Ru(cyclo[C(CH(CH2)(CH3))CHCHC(CH3)CHCH])(chd) adsorbed on Ru(10-15), chd: 1,3-cyclohexadiene by rev-vdW-DF2 -> net atoms-in-molecules (AIM) charge of the adsorbate -0.83 e, change in work function due to adsorption of one adsorbate per 1.69 nm² -0.95 eV, top harmonic vibrational frequency of the adsorbed species 3077 1/cm
C2H6 adsorbed on hydroxylated monoclinic HfO2(-111), with 2.3 terminal OH, 2.3 bridging OH and 2.3 H2O per nm², coverage 0.76 per nm², intact by r²SCAN+rVV10 -> net QTAIM charge of the adsorbate 0.00 e, ΔE_vac on adsorption -0.12 eV
CHCHCHC on Al-terminated γ-TiAl(110) by rev-vdW-DF2 -> net atoms-in-molecules (AIM) charge of the adsorbate -3.23 e, change in work function due to adsorption of one adsorbate per 1.37 nm² -0.21 eV, top harmonic vibrational frequency of the adsorbed species 3032 1/cm
hexafluorobutadiene adsorbed on bare CoSi2(111), ending in a Si-Co-Si trilayer, molecular adsorption, coverage 0.91 nm⁻² by r²SCAN+rVV10 (remark: at best metastable, as a reacted form is lower in r2SCAN+rVV10) -> net QTAIM charge of the adsorbate -1.39 e, ΔWF on adsorption 0.38 eV
Pt(CH3)3 adsorbed on Pt(111) by rev-vdW-DF2 -> net atoms-in-molecules (AIM) charge of the adsorbate 0.37 e, change in work function due to adsorption of one adsorbate per 1.29 nm² -0.77 eV, top harmonic vibrational frequency of the adsorbed species 3053 1/cm
Ni(CH3C(O)CHC(CH2)O)(acac) adsorbed on Ni/Si-terminated NiSi(111), acac: acetylacetonate by rev-vdW-DF2 (remark: close to its periodic image, so may depend on the cell's size) -> net atoms-in-molecules (AIM) charge of the adsorbate -3.08 e, change in work function due to adsorption of one adsorbate per 1.54 nm² -0.82 eV, top harmonic vibrational frequency of the adsorbed species 3105 1/cm
W(C2H5)F3_ads on tungsten (110) by rev-vdW-DF2 -> net atoms-in-molecules (AIM) charge of the adsorbate -0.99 e, change in work function due to adsorption of one adsorbate per 1.14 nm² -0.25 eV, top harmonic vibrational frequency of the adsorbed species 2993 1/cm
Sc(MeCp)2 adsorbed on Al/Sc-terminated Al3Sc(111) by rev-vdW-DF2 -> net atoms-in-molecules (AIM) charge of the adsorbate 0.10 e, change in work function due to adsorption of one adsorbate per 2.03 nm² -0.57 eV, top harmonic vibrational frequency of the adsorbed species 3135 1/cm
MeOH adsorbed on TiN(111), with a full layer of O in the places of the next N, coverage 1.08 per nm², intact by r²SCAN+rVV10 (remark: an idealized termination) -> net QTAIM charge of the adsorbate 0.10 e, ΔWF on adsorption -1.28 eV
HF adsorbed on Si(111), with one OH on each top Si atom, coverage 0.87 per nm², intact by r²SCAN+rVV10 (remark: an idealized termination) -> net QTAIM charge of the adsorbate -0.05 e, ΔE_vac on adsorption 0.30 eV
InCl3 on a distorted clean cubic TaN(100) surface, molecular adsorption, coverage 0.65 nm⁻² by r²SCAN+rVV10 (remark: partly dissociated, with a bond stretched by over 18%; the thin slab distorts; the surface is metastable, as it has a lower form; at best metastable, as a reacted form is lower in r2SCAN+rVV10) -> net QTAIM charge of the adsorbate -1.36 e, ΔWF on adsorption 0.39 eV
TaCl5 adsorbed on the clean anatase TiO2(101) surface, molecular adsorption, coverage 0.86 nm⁻² by r²SCAN+rVV10 -> net QTAIM charge of the adsorbate -0.11 e, ΔE_vac on adsorption 0.73 eV